At the r2SCAN+rVV10 level, Er8Eu7SrTe16 in R-3m (remark: 4f moments left out; the magnetic order is undecided) shows a maximum atomic magnetic moment μ_max of 6.90 μB, a saturation magnetization of 0.08 T, a spin polarization ratio at the Fermi energy (absolute value) of 0.00 % and an energy of the lowest non-ferromagnetic order relative to the ferromagnetic state of -1 meV per magnetic atom.